First-principles data

crystal & functional & gate threshold voltage [V] & log₁₀ of the gate dielectric leakage [A/cm²] & channel sheet charge density [10¹²/cm²] & WF_eff [eV] & ideal work of adhesion [J m⁻²] \\
\hline
TiN/HfO2 (1.8 nm)/SiO2 (0.75 nm) with 1 Al and 1 Y in the cap plane and 4 Pt in the contact plane & LDA & 2.38 & -34.8 & 5.08e-29 & 6.58 & 4.87 \\